Calculated properties

r2SCAN+rVV10 predicts that a dilute Cu solute in tetragonal In4As3Se (#121) (remark: it replaces In; with a chemical potential of -0.58 eV for the replaced atom) has a heat of solution with respect to the pure elemental solute of -1.39 eV. r2SCAN meta-GGA predicts that a dilute Mn solute in ThCr2Si2-type SrCo2Si2 (remark: it replaces Co; with a chemical potential of -0.22 eV for the replaced atom) has a heat of solution with respect to the pure elemental solute of 0.31 eV. r2SCAN meta-GGA gives the dilute point defect Y_{Ir} in rutile-type iridium(IV) oxide (remark: with a chemical potential of -0.65 eV for the replaced atom) a heat of solution with respect to the pure elemental solute of -6.43 eV. r2SCAN meta-GGA gives a dilute P solute in V5Si3 (I4/mcm) (remark: it replaces Si; with a chemical potential of -1.19 eV for the replaced atom) a heat of solution with respect to the pure elemental solute of -2.11 eV.